A C atom (bonded to 3 H and C; 1.4 Å above the adsorbate-free surface's top heavy atom; one of 2 alike) of intact adsorbed InEt3 on α-cristobalite SiO2(101) slab with single (Q3) silanols at a coverage of 4.9 nm⁻² (coverage 0.61 per nm²) was studied in r2SCAN ΔSCF on r2SCAN+rVV10 geometries (remark: not checked against measurements), where its core-level C 1s binding-energy shift (relative to C bonded to 3 H and C in gaseous InEt3) equals -0.89 eV, its initial-state part of the C 1s shift (relative to C bonded to 3 H and C in gaseous InEt3) equals -0.18 eV and its final-state (screening) part of the C 1s shift (relative to C bonded to 3 H and C in gaseous InEt3) equals -0.71 eV.